Calculations on cobalt on the silicon site (Co_{Si}) in 4H-SiC (4H polytype, charge -2, spin 3/2, on the hexagonal site of Si, about C3v symmetry, nucleus: Co with 4 C at 2.02 to 2.03 Å, part of the defect and with the most spin) with PBEsol on HSE06 geometries (remark: not checked against measurements) yield a cobalt-59 electric quadrupole coupling constant eQV_zz/h of 2.36 MHz.
Calculations on cobalt on the gallium site (Co_{Ga}) in beta-Ga₂O₃ (C2/m) (charge -1, spin 3/2, on the Ga site with 6 O at a mean 2.00 Å, about Cs symmetry, nucleus: Co with 6 O at 2.00 to 2.18 Å, part of the defect and with the most spin) with DD-PBE0 on HSE06 geometries (remark: not checked against measurements) yield a cobalt-59 electric quadrupole coupling constant eQV_zz/h of -102 MHz.
With r2SCAN on HSE06 geometries, we obtain for interstitial Co in monoclinic HfO2 (P21/c) (charge 0, spin 1/2, about C1 symmetry, nucleus: Co with 4 O at 1.92 to 2.16 Å and 5 Hf at 2.60 to 2.75 Å, part of the defect and with the most spin) (remark: not checked against measurements) a cobalt-59 electric quadrupole coupling constant eQV_zz/h of 127 MHz.
Calculations on substitutional cobalt (Co_{Si}) in Si-I (charge 0, spin 1/2, about C3v symmetry, nucleus: Co with 4 Si at 2.31 to 2.33 Å, part of the defect and with the most spin) with r2SCAN on HSE06 geometries (remark: not checked against measurements; not fully relaxed; may be spin-contaminated) yield a cobalt-59 electric quadrupole coupling constant eQV_zz/h of -68.4 MHz.